Simulation summary

| formula | symmetry | case | functional | result | experimental value |
|---|---|---|---|---|---|
| HfZrC2 | R-3m | neutral Zr vacancy, 28-atom cell | PBE | average outward relaxation of the first-neighbor shell around the defect 0.110 Å; maximum host-atom displacement 0.111 Å | - |
| 3R-NbS2 | R3m | sheet, 2 layers | MS2 | DOS near EF (about ±0.2 eV) 0.845 states/eV per atom | - |
| rock-salt TiN | Fm-3m | (110) surface, 6.0 Å film | MEAM (force field) | surface energy 2.6 J m-2 | - |
| ZrTiHf4S12 | - | sheet | r2SCAN | electron affinity χ 5.5 eV | - |
| β-SbO₂(1 0 0) slab | - | 8.7 Å film | LDA | calculated band gap 0.0 eV | bulk SbO2 (phase not stated): optical gap 2.95 eV (UV spectroscopy) |
| Mn₂Fe₃ | Immm | - | PET-OMat-S (machine-learned potential) | ΔEf 0.0 eV per atom | - |
| Mn₂NH | R-3m | neutral N monovacancy (V_N), 28-atom cell | PBE | average outward relaxation of the first-neighbor shell around the defect 0.014 Å; maximum host-atom displacement 0.045 Å | - |
| NaLiTaNbO₆ | R3 | Li-site Pb (Pb_Li), 1 in 4 | PBEsol | calculated maximum gap around the Fermi energy 2.188 eV; calculated gap between the highest occupied and lowest unoccupied levels 0.000 eV | - |
| CuAlW₂O₈ | C2/c | - | PET-MAD-S 1.6 (machine-learned potential) | θD from the mean sound velocity 435.1 K | - |
| Ga₂AsN | Cm | - | PET-MAD-S 1.6 (machine-learned potential) | atomic volume 16 Å³ per atom | - |
| MgCdAl4S8 | F-43m | - | r2SCAN | density 3.105 g/cm3; average nearest-neighbor distance ⟨dNN⟩ 2.429 Å; lattice constant a 10.23 Å; mean separation ⟨d⟩ between aluminum and its 6 closest neighbors 2.431 Å | - |
| Ga₃Al₂Sb₅(1 0 0) slab | Imm2 | 8.7 Å film | r2SCAN | electron affinity χ 4.0 eV | - |